{"formula": "amorphous SiO2 surface bearing 4.1 OH groups per nm²", "case": "reaction O-[C5H15N2Si]* + Hf(NMe2)4 → O-Hf(NMe2)3* + [C5H15N2Si]NMe2 (Hf(NMe2)4 = tetrakis(dimethylamido)hafnium) at a full inhibitor layer of tris(dimethylamino)(methyl)silane (bound by SiMe(NMe2)3 + H* → SiC5H15N2* + C2H7N; 1.4 per nm²), simulation cell cross-section 1.45 nm²", "xc": "HSE06-D3(BJ)//r2SCAN+rVV10", "remark": "not checked against measurements; from a constrained structure, not a true saddle; one patch of a glass that a learned potential made; the slab has a lower form; the true top may be higher", "apparent activation energy relative to the separated reactants [eV]": 0.65, "barrier height measured from the adsorbed state [eV]": 1.64}
{"formula": "amorphous HfO2 surface bearing 6.7 OH groups per nm²", "case": "reaction HfCl4 → HfCl3* + Cl* at a full inhibitor layer of trimethoxy(propyl)silane (bound by Si(nPr)(OMe)3 + H* → SiC5H13O2* + CH4O; 2.5 per nm²), less one molecule per cell,, simulation cell cross-section 1.19 nm²", "xc": "rev-vdW-DF2//r2SCAN+rVV10", "remark": "not checked against measurements; from a constrained structure, not a true saddle; one patch of a glass that a learned potential made", "apparent activation energy relative to the separated reactants [eV]": -0.78, "barrier height measured from the adsorbed state [eV]": 0.69, "change in transition-state energy due to the inhibitor (inhibited − uninhibited, most favorable site on each) [eV]": 0.98}
{"formula": "amorphous Si3N4 with 4.3 NH2 and 4.3 NH per nm²", "case": "reaction [C2H3O2]* + Ru(dmpd)2 → dmpd* + [C2H3O2]Ru(dmpd) (Ru(dmpd)2 = bis(2,4-dimethylpentadienyl)ruthenium) at a full inhibitor layer of acetic acid (bound by AcOH + NH2* → C2H3O2* + NH3; 4.3 per nm²), 1.16 nm² cell", "xc": "optB88-vdW//r2SCAN+rVV10", "remark": "not checked against measurements; from a constrained structure, not a true saddle; its edge-sharing tetrahedra may be unusually reactive; one patch of a glass that a learned potential made; the slab has a lower form", "apparent activation energy relative to the separated reactants [eV]": 4.55, "barrier height measured from the adsorbed state [eV]": 5.58}
{"formula": "bare Ru(0001)", "case": "reaction Ru(tmm)(CO)3 → Ru(tmm)(CO)2* + CO* (Ru(tmm)(CO)3 = tricarbonyl(trimethylenemethane)ruthenium) at a full inhibitor layer of butylamine (bound by BuNH2 → C4H10N* + ½ H2; 2.5 per nm²), less one molecule per cell,, 1.57 nm² cell", "xc": "r2SCAN+rVV10", "remark": "not checked against measurements", "apparent activation energy relative to the separated reactants [eV]": -3.88, "barrier height measured from the adsorbed state [eV]": 0.11, "change in transition-state energy due to the inhibitor (inhibited − uninhibited, most favorable site on each) [eV]": 0.06, "reaction energy from the separated reactants to the adsorbed products [eV]": -4.12}